DFT results

At the hybrid DFT (HSE06) level, Ni3InC [Pm-3m] shows a volume of 11.2 Å³/atom.

According to GFN1-xTB (tight binding), Al4P3Sb [Amm2] (ε_[100] = +1%, uniaxial) has a volume of 22.2 Å³/atom.

According to DFT (LDA), Sc3ZnO [P63/m] (remark: doubtful: it includes the strain energy of another functional's geometry) has an energy of formation of -1.50 eV/atom.

At the optB86b-vdW level, CdSe [Fm-3m] ((001) biaxial strain, ε = -1%) shows a density of states within about 0.2 eV of the Fermi level of 0.313 states/eV per atom, a mean Fermi velocity of 4.024 10⁵ m/s, an energy relative to the unstrained cell of 2.100 meV/atom and a mean in-plane stress, positive in tension of -1.362 GPa.